DFT results

| formula | system | method | remark | average BEC of Sr along a [e] | mean Sr BEC along b [e] | average dynamical effective charge of strontium in the c direction [e] | average BEC of Ti along a [e] | mean Ti BEC along b [e] | average dynamical effective charge of titanium in the c direction [e] |
|---|---|---|---|---|---|---|---|---|---|
| Sn-doped Sr$_5$Ti$_4$O$_{13}$ (Ruddlesden-Popper phase, 2 Ti replaced per 2 formula units) | lowest arrangement found, stress-free, space group Aea2, the ideal Ruddlesden-Popper cell's axes a ≤ b | PBEsol on r2SCAN+rVV10 geometries | not checked against measurements; its symmetry isn't settled | 2.46 | 2.46 | 2.67 | 7.06 | 7.06 | 5.83 |